{"compound": "WN", "space_group": "Pm-3m", "system": "B trapped at a vacancy of W, B next to 3 N, including the vacancy's formation, B taken from α-rhombohedral B, removed W referred to the pure element", "method": "PBEsol on rescaled r²SCAN geometries", "remark": "not checked against measurements", "solution energy E_sol excluding zero-point energy [eV]": 3.35}
{"compound": "Ag(111) (clean surface)", "system": "Zn atom (in C2H5Zn; bonded to C, and to 3 Ag of the surface) of the adsorbed product of the step ZnEt2 → ZnEt* + Et*, adsorbate coverage of 0.87 per nm²", "method": "r²SCAN ΔSCF on r²SCAN+rVV10 geometries", "remark": "its lab check passed, but had no case like this; its calibration, in a metal, may not carry over; the product may have lower forms", "E_B(Zn 2p3/2) (E_F = 0, calibrated to one experimental line) [eV]": 1021.47}
{"compound": "one yttrium atom on an unsupported 1T-HfSe2 monolayer with two selenium vacancies, one on each side, at the closest possible distance", "system": "at the site where it adsorbs", "method": "r²SCAN+rVV10", "remark": "the spin state depends on the k-mesh", "Hirshfeld spin population of Y, N↑ − N↓ [μ_B]": 0.23, "N↑ − N↓ [μ_B]": 1}
{"compound": "stibnite S3Sb2", "system": "Ta_Sb defect, at the 4c position, 5 × S at ⟨d⟩ = 2.70 Å, Δμ = 0 for every species exchanged, relative to its elemental phase", "method": "DFT-HSE06", "remark": "a lower state may be missing; a hybrid suits this metal reservoir poorly; not checked against measurements", "formation energy with the Fermi level at midgap [eV]": -1.94, "q minimizing the formation energy E_f(q) at E_F = E_g/2 above the VBM [e]": 2, "formation energy at the VBM for charge state +2 [eV]": -3.78, "formation energy at the VBM for charge state +1 [eV]": -2.44, "formation energy at the VBM for charge state -1 [eV]": 0.54, "formation energy at the VBM for charge state -2 [eV]": 2.19}